Compound	Case	Theory	Remark	Standard Gibbs energy change at 25 °C [kJ/mol]
aqueous conversion of [Ti(C3H5O3)(OH)(H2O)3]²⁺ (octahedral, singlet, ligand bound by 1 alcohol O and 1 carboxyl O, protonated at carboxyl O) to [Ti(C3H5O3)(OH)(H2O)4]²⁺ (octahedral, singlet, ligand bound by 1 alcohol O, protonated at carboxyl O)	balanced by liquid water; ligand, in any protonation state: L-lactate	ωB97M-V/SMD//B3LYP-D4 with 12 explicit outer waters and a learned potential's vibrations	not checked against measurements; unsure by about 10 kJ/mol	10.0
aqueous conversion of [Bi(SO4)2(H2O)6]⁻ (distorted dodecahedral, singlet, ligand bound by 2 sulfuryl O) to [Bi(SO4)2(H2O)4]⁻ (pentagonal bipyramidal, singlet, ligand bound by 3 sulfuryl O)	balanced by liquid water; ligand, in any protonation state: sulfate	r2SCAN-D4/SMD//B3LYP-D4 with no outer waters	not checked against measurements	7.2
aqueous conversion of [Pb(CH2N5)2(H2O)3] (roughly square pyramidal, singlet, ligand bound by 2 ring N) to [Pb(CH2N5)2(H2O)2] (seesaw, singlet, ligand bound by 2 ring N)	balanced by liquid water; ligand, in any protonation state: 5-aminotetrazolate	PBE0-D3(BJ)/SMD//B3LYP-D4 with no outer waters	not checked against measurements	-9.9
the aqueous conversion of [Cd(C3H4N2)2(H2O)4]²⁺ (octahedral, singlet, ligand bound by 2 ring N, protonated at ring N ×2) to [Cd(C3H4N2)2(H2O)3]²⁺ (trigonal bipyramidal, singlet, ligand bound by 2 ring N, protonated at ring N ×2)	balanced by liquid water; ligand, in any protonation state: pyrazole	r2SCAN-D4/SMD//B3LYP-D4 with no outer waters	not checked against measurements	9.9
aqueous conversion of [Pd(C2H4NO2)2] (square planar, singlet, ligand bound by 2 amine N and 2 carboxyl O) to [Pd(C2H4NO2)2(H2O)] (square planar, singlet, ligand bound by 2 amine N and 1 carboxyl O)	balanced by liquid water; ligand, in any protonation state: glycinate	PBE0-D3(BJ)/SMD//B3LYP-D4 with no outer waters	not checked against measurements	33.3
aqueous conversion of [Pb(C2H3O2)(OH)(H2O)] (roughly seesaw, singlet, ligand bound by 2 carboxyl O) to [Pb(C2H3O2)(OH)(H2O)2] (square pyramidal, singlet, ligand bound by 2 carboxyl O)	balanced by liquid water; ligand, in any protonation state: acetate	PBE0-D3(BJ)/SMD//B3LYP-D4 with no outer waters	not checked against measurements	9.8
aqueous conversion of [Ce(CH4N2O)(H2O)7]³⁺ (dodecahedral, doublet, ligand bound by 1 carbonyl O) to [Ce(CH4N2O)(H2O)6]³⁺ (capped trigonal prismatic, doublet, ligand bound by 1 carbonyl O)	balanced by liquid water; ligand, in any protonation state: urea	r2SCAN-D4/SMD//B3LYP-D4 with no outer waters	not checked against measurements; Ce's f orbital was held fixed, which can move it by several kJ/mol	12.9
aqueous conversion of [Sc(C6H4O2)(OH)(H2O)3] (distorted octahedral, singlet, ligand bound by 2 phenolic O) to [Sc(C6H4O2)(OH)(H2O)4] (pentagonal bipyramidal, singlet, ligand bound by 2 phenolic O)	balanced by liquid water; ligand, in any protonation state: catecholate	ωB97M-V/SMD//B3LYP-D4 with no outer waters	not checked against measurements	14.4
the aqueous conversion of [Mn(H3SiO4)(OH)(H2O)4] (octahedral, sextet, ligand bound by 1 O, protonated at O ×3) to [Mn(H3SiO4)(OH)(H2O)2] (tetrahedral, sextet, ligand bound by 1 O, protonated at O ×3)	balanced by liquid water; ligand, in any protonation state: silicate	LC-ωPBE-D3(BJ)/SMD//B3LYP-D4 with no outer waters	not checked against measurements	2.5
the aqueous conversion of [Ba(C4H4O6)(H2O)6] (distorted tricapped trigonal prismatic, singlet, ligand bound by 2 alcohol OH and 1 carboxyl O, protonated at coordinated alcohol O ×2) to [Ba(C4H4O6)(H2O)5] (dodecahedral, singlet, ligand bound by 2 alcohol OH and 1 carboxyl O, protonated at coordinated alcohol O ×2)	balanced by liquid water; ligand, in any protonation state: L-tartrate	ωB97M-V/SMD//B3LYP-D4 with no outer waters	not checked against measurements	-2.4
aqueous conversion of [Bi(C3H4N2)2(H2O)6]³⁺ (dodecahedral, singlet, ligand bound by 2 ring N, protonated at ring N ×2) to [Bi(C3H4N2)2(H2O)5]³⁺ (pentagonal bipyramidal, singlet, ligand bound by 2 ring N, protonated at ring N ×2)	balanced by liquid water; ligand, in any protonation state: imidazole	PBE0-D3(BJ)/SMD//B3LYP-D4 with no outer waters	not checked against measurements	-4.9
aqueous conversion of [Co(C7H3NO4)(H2O)3] (distorted octahedral, quartet, ligand bound by 2 carboxyl O and 1 ring N) to [Co(C7H3NO4)(H2O)4] (octahedral, quartet, ligand bound by 1 carboxyl O and 1 ring N)	balanced by liquid water; ligand, in any protonation state: dipicolinate	r2SCAN-D4/SMD//B3LYP-D4 with no outer waters	not checked against measurements	17.9
aqueous conversion of [NbO(C2H3O2)(C2H4O2)(OH)2(H2O)] (distorted octahedral, singlet, ligand bound by 2 carboxyl O, protonated at carboxyl O) to [Nb(C2H3O2)2(OH)3] (pentagonal bipyramidal, singlet, ligand bound by 4 carboxyl O)	balanced by liquid water; ligand, in any protonation state: acetate	ωB97M-V/SMD//B3LYP-D4 with no outer waters	not checked against measurements	2.5
aqueous conversion of [Sb(C10H13N2O8)] (roughly square pyramidal, singlet, ligand bound by 2 amine N and 3 carboxyl O, protonated at carboxyl O) to [Sb(C10H13N2O8)(H2O)] (pentagonal pyramidal, singlet, ligand bound by 2 amine N and 3 carboxyl O, protonated at carboxyl O)	balanced by liquid water; ligand, in any protonation state: ethylenediaminetetraacetate	r2SCAN-D4/SMD//B3LYP-D4 with no outer waters	not checked against measurements	26.3
aqueous conversion of [Zn(C6H18N4)(H2O)2]²⁺ (distorted octahedral, singlet, ligand bound by 4 amine N) to [Zn(C6H18N4)(H2O)]²⁺ (trigonal bipyramidal, singlet, ligand bound by 4 amine N)	balanced by liquid water; ligand, in any protonation state: triethylenetetramine	ωB97M-V/SMD//B3LYP-D4 with no outer waters	not checked against measurements	-8.1
aqueous conversion of [Pt(CH2N5)2(H2O)2] (square planar, singlet, ligand bound by 2 ring N) to [Pt(CH2N5)(CH3N5)(OH)(H2O)] (square planar, singlet, ligand bound by 2 ring N, protonated at ring N)	balanced by liquid water; ligand, in any protonation state: 5-aminotetrazolate	ωB97M-V/SMD//B3LYP-D4 with 12 explicit outer waters and a learned potential's vibrations	not checked against measurements; unsure by about 10 kJ/mol	21.0